Computed values

* beta-silicon nitride (space group P6_3/m, hexagonal), interstitial titanium atom (Ti(i)), spin-1 center in the +2 charge state, symmetry close to S6: DD-PBE0 on HSE06 geometries net spin on all the N atoms 0.14 electrons, net spin on all the Si atoms 0.09 electrons, net spin on all the Ti atoms 1.76 electrons